compound, method, distance to the nearest Ag atom (at the easiest hop's saddle) [Å], height above the clean surface's outermost atom (at the easiest hop's saddle) [Å], Bader charge (at the easiest hop's saddle) [e], magnitude of its Hirshfeld spin moment (at the easiest hop's saddle) [μB]
isolated Pd adatom on Ag(111), r2SCAN+rVV10, 2.58, 1.92, -0.17, 0.00